Computed values

## Pt3Sn on Re-covered Pd(111) with an applied strain of +0.8% at 150 °C
RPBE results
center of the d band: -2.78 eV
lowest second-layer exchange energy: 0.42 eV
ΔE_ads(CO): -0.832 eV

## Si(001) − 2 Si + 2 B + 1 P + 2 H (model 35294e)
PBEsol results
energy difference ΔE with respect to the starting configuration: -1.87 eV

## BaGe2 (130) surface (space group P6/mmm)
r²SCAN+rVV10 results
work function: 3.06 eV

## WBa3O6 (210) surface (space group Fm-3m)
r2SCAN results
surface energy: 0.44 J/m^2

## AlGaCu2Se4 (space group I-4)
r²SCAN+rVV10 results
volume per atom: 21.4 Å³/atom

## MoTe2:Zr (N_Zr = 10^16.48 cm⁻³, T_growth = 800 °C, anion share = 0.35)
HSE06 defect energies in mass action results
common logarithm of the number of holes per cubic centimeter: 16.48
common logarithm of the solubility per cubic centimeter: 18.65
dopant supersaturation: -0.504 eV

## K3LuSi2O7 (space group P63/mmc)
an optimally tuned hybrid (PBE-based, with a spin-orbit correction) results
offset of the lowest direct gap above the band gap, calculated with the optimally tuned hybrid: 0.00 eV

## Sc2O2Se (space group P-3m1)
r²SCAN+rVV10 results
calculated bandgap: 1.41 eV

## CuBi2TlS4 (space group Cm)
r2SCAN results
total magnetic moment per atom: 0.00 Bohr magnetons per atom

## K(PF6)Kr2 (space group Fm-3m)
r2SCAN results
ΔEf: -2.38 eV atom⁻¹

## SrSi2O5 (space group Pmn2_1)
r²SCAN+rVV10 results
volume per atom: 13.7 Å³/atom

## AlIn2AsSe3 (space group Cm)
HSE06+D3 results
calculated bandgap: 1.50 eV